First-principles data

Within GGA-PBE, a (112̄0)-oriented AlCu surface (space group R3̄m) (slab thickness = 4.2 Å) is found to have a density of states N(E) averaged over approximately E_F ± 0.2 eV of 0.600 states/eV per atom. A (010) film of NaO2 (about 8 Å thick, with N for the outermost O) was studied in r²SCAN, where its density of states N(E) averaged over approximately E_F ± 0.2 eV equals 1.014 states/eV per atom. Within rev-vdW-DF2, a (001)-oriented HfTa₂C₃ surface (space group Cmcm) (slab thickness = 9.0 Å) is found to have a density of states N(E) averaged over approximately E_F ± 0.2 eV of 0.217 states/eV per atom. AgCu₂Al₃ (space group P2/m) was studied in GGA-PBEsol, where its density of states N(E) averaged over approximately E_F ± 0.2 eV equals 0.315 states/eV per atom. A freestanding sheet of TiZrTe₄ (space group P2/m) (2L) was studied in LDA (remark: doubtful: the k-mesh, or the interpolation on it, may be too coarse), where its density of states N(E) averaged over approximately E_F ± 0.2 eV equals 0.337 states/eV per atom. The (0001) surface of C40 TaSi2 (space group P6222) (4.4 Å film) was studied in GGA-PBE, where its density of states N(E) averaged over approximately E_F ± 0.2 eV equals 0.576 states/eV per atom. Within GGA-PBEsol, a (112̄0)-oriented HfWC surface (space group P3m1) (slab thickness = 6.2 Å) is found to have a density of states N(E) averaged over approximately E_F ± 0.2 eV of 0.640 states/eV per atom. a (111)-oriented bcc Fe surface (slab thickness = 10.5 Å) was studied in GGA-PBEsol, where its density of states N(E) averaged over approximately E_F ± 0.2 eV equals 1.168 states/eV per atom, its spin polarization around the Fermi energy equals 21.80 % and its highest spin moment of any atom equals 2.736 μB. Hf2ZrC3 (space group P-3m1) was studied in optB88-vdW, where its density of states N(E) averaged over approximately E_F ± 0.2 eV equals 0.138 states/eV per atom. a (001)-oriented NbPS surface (space group Immm) (slab thickness = 12.0 Å) was studied in r²SCAN, where its density of states N(E) averaged over approximately E_F ± 0.2 eV equals 0.284 states/eV per atom. Within GGA-PBEsol, a (001)-oriented Mn₂Fe₃ surface (space group C2/m) (slab thickness = 8.8 Å) is found to have a density of states N(E) averaged over approximately E_F ± 0.2 eV of 1.152 states/eV per atom, a spin polarization around the Fermi energy of 27.65 % and a highest spin moment of any atom of 3.299 μB. Within rev-vdW-DF2, TaWS₄ (space group Cm) is found to have a density of states N(E) averaged over approximately E_F ± 0.2 eV of 0.399 states/eV per atom. a (100)-oriented SrPtGe₃ surface (space group I4mm) (slab thickness = 6.7 Å) was studied in GGA-PBEsol, where its density of states N(E) averaged over approximately E_F ± 0.2 eV equals 0.485 states/eV per atom. Within GGA-PBEsol, TaMo₃N₄ (space group C2/m) is found to have a density of states N(E) averaged over approximately E_F ± 0.2 eV of 0.464 states/eV per atom. a (001)-oriented cubic NiAs₂ surface (slab thickness = 11.6 Å) was studied in r²SCAN, where its density of states N(E) averaged over approximately E_F ± 0.2 eV equals 0.211 states/eV per atom. CoAg (space group P-6m2) was studied in GGA-PBE, where its density of states N(E) averaged over approximately E_F ± 0.2 eV equals 0.999 states/eV per atom, its Fermi-surface average of v_F equals 3.371 10⁵ m/s, its spin polarization around the Fermi energy equals -70.45 % and its highest spin moment of any atom equals 1.830 μB. PtAuSn₈ (space group C222) was studied in GGA-PBE (remark: doubtful), where its density of states N(E) averaged over approximately E_F ± 0.2 eV equals 0.441 states/eV per atom. Within GGA-PBEsol, a (001)-oriented fcc Co surface (slab thickness = 15.6 Å) is found to have a density of states N(E) averaged over approximately E_F ± 0.2 eV of 1.163 states/eV per atom, a spin polarization around the Fermi energy of -74.42 % and a highest spin moment of any atom of 1.809 μB. Within GGA-PBEsol, a (100)-oriented In₂GaNSb₂ surface (space group I4̄m2) (slab thickness = 8.2 Å) is found to have a density of states N(E) averaged over approximately E_F ± 0.2 eV of 0.177 states/eV per atom. Within r²SCAN, the (010) surface of Si2C (space group C2221) (11.0 Å film) (remark: doubtful: the cells may differ in a second way, such as a distortion that only some of them made, so their differences needn't come from the stated change) is found to have a density of states N(E) averaged over approximately E_F ± 0.2 eV of 0.203 states/eV per atom. A freestanding sheet of HfTiS₂Se₂ (space group Cm) (1 ML) was studied in PBE+D3(BJ) (remark: doubtful), where its density of states N(E) averaged over approximately E_F ± 0.2 eV equals 0.092 states/eV per atom. Within GGA-PBEsol, a (0001)-cut slab of NbC (ca. 9 Å thick, outermost niobium exchanged for tantalum) is found to have a density of states N(E) averaged over approximately E_F ± 0.2 eV of 0.377 states/eV per atom. Within r2SCAN+D3(BJ), a sheet of YCl (space group R-3m) (2 layers) is found to have a density of states N(E) averaged over approximately E_F ± 0.2 eV of 1.805 states/eV per atom. a (001)-oriented Ni₃In₂Sb₂ surface (space group C2/m) (slab thickness = 5.1 Å) was studied in GGA-PBE, where its density of states N(E) averaged over approximately E_F ± 0.2 eV equals 0.525 states/eV per atom.